Calculated properties

Compound, Symmetry, Case, Method, Remark, Result
monoclinic hafnium(IV) oxide, -, "Mg at the Hf position paired with C at the O position (Mg(Hf)–C(O)), charge 0, spin 1, on the O site with 3 Hf at a mean 2.08 Å, about C1 symmetry, nucleus: O with 3 Hf at 2.02 to 2.11 Å, 2.73 Å from the atom with the most spin", r2SCAN on HSE06 geometries, the ground state is unsure; in a test radical the isotropic part was over 25% off the all-electron value, isotropic ¹⁷O hyperfine constant A_iso -9.66 MHz; A_dip(¹⁷O) (A∥ = A_iso + 2A_dip) -3.35 MHz
monoclinic ZrO2, P21/c, "Cl on O's site next to Nb on Zr's site, charge -1, spin 1/2, on the O site with 3 Zr at a mean 2.09 Å, about C1 symmetry, nucleus: O with 3 Zr at 2.09 to 2.26 Å and 1 Nb at 2.18 Å, 2.18 Å from the atom with the most spin", hybrid DFT (HSE06), -, isotropic ¹⁷O hyperfine constant A_iso -1.35 MHz; A_dip(¹⁷O) (A∥ = A_iso + 2A_dip) -3.72 MHz; ¹⁷O NQCC -1.62 MHz; asymmetry parameter of the electric-field-gradient (EFG) tensor 0.68; atomic spin population (Voronoi partitioning) 0.030 electrons; PAW-sphere p spin population of the atom 0.011 electrons
sapphire (aluminum(III) oxide), -, "H interstitial paired with Zn at the Al position (H(i)–Zn(Al)), charge +2, spin 1, about C1 symmetry, nucleus: O with 3 Al at 1.88 to 2.00 Å, 2.72 Å from the atom with the most spin", PBEsol on HSE06 geometries, -, isotropic ¹⁷O hyperfine constant A_iso -13.1 MHz; A_dip(¹⁷O) (A∥ = A_iso + 2A_dip) -43.6 MHz; ¹⁷O NQCC -7.91 MHz; atomic spin population (Voronoi partitioning) 0.572 electrons